Computed values

formula  symmetry  system  method  result
orthorhombic BaSn  Cmcm  (001) surface plane, 14.2 Å thick  MACE-MPA-0 (machine-learned potential)  surface energy per unit area 0.47 J m⁻²
rhombohedral AuZn  R$\bar{3}$m  -  DFT-PBEsol  density of electronic states g(E) within roughly 0.4 eV on either side of the Fermi level 0.296 states/eV per atom